First-principles data

| compound | symmetry | method | result | measured |
|---|---|---|---|---|
| CsI3 | Pnma | DFT (PBE) | ρ 3.98 g/cm³; energy above the lowest-energy combination of other phases -12 meV atom⁻¹; atomisation energy per atom 2.01 eV per atom | density 4.47 g/cm³ |
| indium manganite | #194 | DFT (PBE) | ρ 6.09 g/cm³; energy above the lowest-energy combination of other phases -2 meV atom⁻¹; atomisation energy per atom 4.72 eV per atom; density of states at the Fermi level 0.08 per eV per atom | - |
| Cr2Fe3NiPt2 | Fmmm | r2SCAN meta-GGA | ρ 11.48 g/cm³; energy above the lowest-energy combination of other phases 77 meV atom⁻¹; atomisation energy per atom 4.82 eV per atom; density of states at the Fermi level 0.64 per eV per atom | - |
| Ca2TiVO6 | P21/c | r²SCAN+U | ρ 4.16 g/cm³; energy above the lowest-energy combination of other phases 4 meV atom⁻¹ | - |